{"formula": "tetragonal Ta₄MnNi intermetallic", "sg": "I422", "xc": "r2SCAN meta-GGA", "Curie point Tc [K]": 272, "T_ord (mean field) [K]": 326, "Weiss constant θ [K]": 326, "energy span of the magnon dispersion [meV]": 169}
{"formula": "monoclinic C₅H₇ClNO₄PZn", "sg": "P2₁/c", "xc": "HSE06 hybrid DFT", "calculated Eg (direct) [eV]": 4.81, "calculated E_gap with SO coupling [eV]": 4.80}
{"formula": "hexagonal Cs₃Te₂S", "sg": "P6̄2m", "xc": "HSE06 hybrid DFT", "calculated Eg (direct) [eV]": 1.72, "calculated E_gap with SO coupling [eV]": 1.13, "calculated spin-orbit-corrected direct band-gap energy [eV]": 1.53}
{"formula": "rhombohedral Ni₃Pt₂ intermetallic", "sg": "R3̄m", "xc": "r2SCAN meta-GGA", "density of states at the Fermi level [per eV per atom]": 0.70}